DFT results

Task: estimate the r2SCAN+D3(BJ)-ATM result for WPt2Cu (Pmmm, orthorhombic) (fixed WRh2Cu cell).
Answer: computed bandgap 0.00 eV

Task: estimate the DD-r2SCANH result for Zn4TaPN6 (Cm, monoclinic).
Answer: computed bandgap 4.06 eV

Task: estimate the v2-sregTM result for Cu2PbS2Se (Imm2).
Answer: computed bandgap 0.00 eV

Q: What does AM05 give for Nb6IrNi (Pm-3, cubic)?
A: The computed bandgap is 0.00 eV.